r2SCAN run on SrPt3P (P4/nmm) finished: resistivity at 300 K = 179.1 μΩ cm